First-principles data

When the reaction AsCl3(g) → AsCl2* + Cl* (dissociative adsorption; AsCl2 goes to the Ge rest atom and Cl to the Ge adatom) at an adatom and the nearest rest atom (bare Ge and bare Ge) on clean Ge(111)-2×2 with adatoms (1.66 nm² cell) is calculated with rev-vdW-DF2//r2SCAN+rVV10 (remark: not checked against measurements), the adsorption energy prior to reaction, negative for binding is -0.64 eV and the product energy referenced to the separated reactants is -1.54 eV.
When the reaction O-Zr(NEtMe)2(OH)* + H2O → O-Zr(NEtMe)(OH)2* + HNEtMe (co-reactant's ligand exchange; following O-H* + Zr(NEtMe)4 → O-Zr(NEtMe)3* + HNEtMe and then O-Zr(NEtMe)3* + H2O → O-Zr(NEtMe)2(OH)* + HNEtMe; the grafted Zr is bonded to one O and one OH of the surface) on α-cristobalite SiO2(101) with 4.9 single silanols per nm² (1.63 nm² cell) is calculated with RPBE//r2SCAN+rVV10 (remark: not checked against measurements), the adsorption energy prior to reaction (negative values indicate binding) is -0.43 eV, the final-state energy with the by-product desorbed, referenced to the isolated reactants is -1.10 eV, the reaction energy from isolated reactants to adsorbed products (before desorption) is -1.15 eV and the ΔE_des (gaseous product) is 0.06 eV.
When the etch step *InF + HF(g) → *InF-F + H (on 1 O) (HF splitting its H-F bond; once the site has reacted with 1 HF) on bare bixbyite In2O3(111) (1.78 nm² cell) is calculated with RPBE//r2SCAN+rVV10 (remark: not checked against measurements), the pre-reaction adsorption energy (negative = favorable) is -0.57 eV and the relative energy of the product (separated reactants = 0) is -0.59 eV.
When the ligand transfer F* + TiCl4 → Cl* + TiFCl3, which hands Cl to a top Zr atom (originally bonded to 6 F) on β-ZrF4(-111) (1.80 nm² cell) is calculated with rev-vdW-DF2//r2SCAN+rVV10 (remark: not checked against measurements), the pre-reaction adsorption energy, negative for a bound state is -0.33 eV, the energy change of reaction, separated reactants to products after desorption is 0.09 eV, the reaction energy from the separated reactants to the adsorbed products, before desorption is -0.29 eV and the E_des(product) is 0.37 eV.
When the etch step (*Si)2(*SiH)Si• + HCl(g) → (*Si)2(*SiH)SiCl + H(g) (the dangling bond taking Cl from HCl) on Si(100)-2×1 with the dangling bond of every dimer atom saturated by one H (supercell cross-section 1.18 nm²) is calculated with RPBE//r2SCAN+rVV10 (remark: not checked against measurements), the pre-reaction adsorption energy (negative = favorable) is 0.04 eV, the ΣE(isolated products) − ΣE(isolated reactants) is 0.57 eV, the reaction energy from separated reactants to adsorbed products is 0.59 eV and the E_des of the gaseous product is -0.03 eV.
We ran ωB97M-V//r2SCAN+rVV10 on the ligand transfer F* + CH3COCl → Cl* + CH3COF, which hands Cl to a top Li atom (originally bonded to 5 F) on (100) surface of LiF (1.18 nm^2 surface supercell) (remark: not checked against measurements) and found that its pre-reaction adsorption energy, negative for a bound state is -0.39 eV, its energy change of reaction, separated reactants to products after desorption is 0.03 eV, its reaction energy from the separated reactants to the adsorbed products, before desorption is -0.45 eV and its E_des(product) is 0.48 eV.
When the reaction NH3(g) + CH3* → NH2* + CH4(g) (exchange with a surface group; the molecule's H atom bonds to the surface group's C atom, and the rest of the molecule stays on the surface) at a surface Al atom next to Ga on otherwise H-covered GaN(0001) (H on three top atoms in four, a neighbouring Ga bears H, 1.05 nm² cell) is calculated with r2SCAN+rVV10 (remark: not checked against measurements), the adsorption energy prior to reaction, negative for binding is -2.01 eV, the energy change on going from the separated reactants to the separated products is -1.13 eV, the reaction energy from separated reactants to adsorbed products, before desorption is -1.44 eV and the energy required to desorb the gaseous product is 0.31 eV.
When the reaction O-SiH2(NEt2)* + H2O → O-SiH2(OH)* + HNEt2 (co-reactant's ligand exchange; following O-H* + SiH2(NEt2)2 → O-SiH2(NEt2)* + HNEt2; the grafted Si is bonded to one O of the surface) on hydroxylated α-phase Al2O3(0001) at 15.3 bridging OH per nm² (slab area 1.37 nm² per cell) is calculated with rev-vdW-DF2//r2SCAN+rVV10 (remark: not checked against measurements), the adsorption energy prior to reaction (negative values indicate binding) is -0.64 eV, the final-state energy with the by-product desorbed, referenced to the isolated reactants is -0.29 eV, the ΔE from infinitely separated reactants to infinitely separated products for the best of the sites tested is -0.35 eV, the reaction energy from isolated reactants to adsorbed products (before desorption) is -0.85 eV and the ΔE_des (gaseous product) is 0.56 eV.
When the reaction Zn(CH3)2(g) → ZnCH3* + CH3* (dissociative adsorption; ZnCH3 goes to the Sb atom and CH3 to the Al atom) at two bonded surface atoms (bare Al and bare Sb) on adsorbate-free AlSb(110) (periodic surface cell, 1.61 nm²) is calculated with HSE06-D3(BJ)//r2SCAN+rVV10 (remark: not checked against measurements), the adsorption energy prior to reaction, negative for binding is -1.25 eV and the product energy referenced to the separated reactants is -1.73 eV.
We ran RPBE//r2SCAN+rVV10 on the reaction WCl5 → WCl4* + Cl* (dissociative adsorption) on bare Pt(111) (1.07 nm² cell) (remark: not checked against measurements; its electronic state is in doubt) and found that its adsorption energy prior to reaction, negative for binding is -0.17 eV, its product energy referenced to the separated reactants is -0.75 eV and its energy of reaction from isolated reactants to product, at the best site identified is -0.78 eV.
When the reaction BCl3 → BCl2* + Cl* (dissociative adsorption) on bare wurtzite ZnO(10-10) (slab area 1.34 nm² per cell) is calculated with HSE06-D3(BJ)//r2SCAN+rVV10 (remark: not checked against measurements), the adsorption energy prior to reaction (negative values indicate binding) is -2.74 eV and the final-state energy referenced to the separated reactants is -3.04 eV.
When the etch step (*C)3Si• + CHF3(g) → (*C)3SiF + CHF2(g) (the dangling bond taking F from CHF3) on H/4H-SiC(0001) at a coverage of one H on every surface Si site (supercell cross-section 0.98 nm²) is calculated with HSE06-D3(BJ)//r2SCAN+rVV10 with a ωB97M-V cluster correction (remark: not checked against measurements; on the hexagonally stacked one of this polytype's two terraces), the pre-reaction adsorption energy (negative = favorable) is -0.12 eV, the ΣE(isolated products) − ΣE(isolated reactants) is -1.26 eV, the reaction energy from separated reactants to adsorbed products is -1.40 eV and the E_des of the gaseous product is 0.14 eV.